H-terminated Si(100)-(2×1), one H per surface dimer atom, reaction Si-H* + MoO2Cl2 → Si-Cl* + MoHO2Cl at a full inhibitor layer of butylphosphonic acid (bound by BuPO3H2 + H* → PC4H10O3* + H2; 5.1 per nm²), less one molecule per cell,, 1.18 nm² cell, gas at 10 Pa by transition-state theory on HSE06-D3(BJ)//r²SCAN+rVV10 (remark: not checked against measurements; with estimated vibrations) => Arrhenius desorption energy E$_{des}$ of the gaseous product, T = 400 °C 1.25 eV, log10(k$_{des}$/s⁻¹) of the gaseous product at 400 °C 7.4
cubic RuAl [Pm$\bar{3}$m, #221], suspended (110)-oriented film, 1.05 nm in thickness,, 5 atomic layers, with 7.9 N atoms/nm² adsorbed in an ordered layer on the top face, 300 K, current along [001] by PBEsol on rescaled r²SCAN geometries (remark: not checked against measurements; functionals differ widely on its moments) => ballistic Landauer conductance per unit width at μ − E$_{F}$ = -0.2 eV 13.4 G₀/nm, ballistic Landauer conductance per unit width at μ − E$_{F}$ = -0.1 eV 12.5 G₀/nm, ballistic Landauer conductance per unit width at μ − E$_{F}$ = +0.1 eV 11.9 G₀/nm, ballistic Landauer conductance per unit width at μ − E$_{F}$ = +0.2 eV 9.84 G₀/nm
beta-Ga2O3 [C2/m], Ge on Ga's site next to interstitial O, charge +1, on the Ga site with 6 O at 1.94 to 2.08 Å and the O site with 3 Ga at 1.84 to 1.94 Å by r2SCAN (remark: such values missed their lab check) => O 1s E$_{B}$(defective) − E$_{B}$(pristine) in the initial-state picture for an atom 2.8 Å from the defect centre 0.84 eV, initial-state O 1s BE shift vs. pristine bulk (one atom at 3.1 Å from the defect center, lower-valued of 2 distinct environments there) 0.07 eV, initial-state chemical shift of the oxygen 1s binding energy, referenced to the perfect lattice, for the atom with the higher value of 2 distinct kinds lying 3.1 Å from the centre of the defect 0.49 eV, O 1s E$_{B}$(defective) − E$_{B}$(pristine) in the initial-state picture for an atom 3.2 Å from the defect centre 0.47 eV
aqueous cleavage of the Si-H bond of Si(SiH3)(CH3)(OH)-H (a cluster model of silicon with carbon) by HF, 3 further explicit waters, etchant at 1 mol/L, associative path by B3LYP-D4/C-PCM (remark: this method missed its lab check) => increase in Gibbs energy at 25 °C across the pair of points setting the barrier in ωB97M-V 82.8 kJ mol⁻¹
α-quartz SiO$_{2}$, $\mathrm{Cr_{Si}}$ defect by r²SCAN with HSE06 band edges (remark: the carriers may be the host's own; a charge may not be stable; this method missed its lab check) => maximum stable charge state 2 e
Ir-doped W(110) with 0.25 ML Ir substituted in the surface layer by PBEsol (remark: the added element's arrangement is assumed) => WF 4.87 eV
S substituting for Al at the Σ3 (111)[1-10] symmetric tilt grain boundary in CsCl-type RhAl, one solute atom per 0.61 nm² by RPBE (remark: not checked against measurements) => ΔE$_{seg}$ for the lowest-energy segregation site, bulk RhAl substitutional reference (negative = attractive) -1.76 eV
2H-MoS$_{2}$ [P6$_{3}$/mmc, #194], $\mathrm{Au_{Mo}}$ defect by r²SCAN+rVV10 (remark: this charge state isn't settled) => Bader charge on Au for defect charge state q = -1 0.31 e